Calculated properties

Compound  Symmetry  Functional  Result
C2H4CuN8O2  P-1  r²SCAN+rVV10  effective electron mass in the b direction 3.5 m_0; conduction-band effective mass at 21° from the normal to the (001) plane 3.9 m_0
Ba₂ZnPN  P2₁/m  r²SCAN+rVV10 shifted to the HSE06 gap  calculated absorption onset energy minus bandgap 0.33 eV; photon energy hν at the 10 per micron onset of direct absorption 2.18 eV; α_direct at λ = 589 nm 4.6 per μm; η_max of an ideal 0.5 μm thick solar cell (direct transitions only) 22.3 %
Mn₅Cr₄O₁₂  P1̄  r²SCAN+U  shear elastic modulus 59.6 GPa; Young's modulus 161 GPa; lateral contraction ratio ν 0.35; mass density 4.90 g/cm^3; hydrostatic bulk modulus 177 GPa; universal anisotropy index A^U 0.71
Cs2CrPu3O12  C2/m  r²SCAN+U  ΔE_f -2.44 eV per atom
MgPtAgIn  F-43m  r2SCAN meta-GGA  reflection dip wavelength λ_dip 540 nm; reflectance R(λ_dip) 34 %
Pd₆Cu₂Ag  P6̄m2  r2SCAN meta-GGA  shortest Pd–Cu bond length 2.61 angstrom; closest Pd–Pd contact distance 2.64 angstrom; closest Ag–Ag contact distance 2.73 angstrom
CaZrN2  R-3m  r2SCAN meta-GGA  m* of holes parallel to the (001) plane 0.43 m_0; m_h* along c 0.97 m_0
HfZrFeNi  F-43m  r2SCAN meta-GGA  Im ε_inter at ħω = 0.5 eV 62; Im ε_inter at ħω = 0.75 eV 42; Im ε_inter at ħω = 1 eV 34; Im ε_inter at ħω = 1.25 eV 23; Im ε_inter at ħω = 1.5 eV 17; Im ε_inter at ħω = 2 eV 18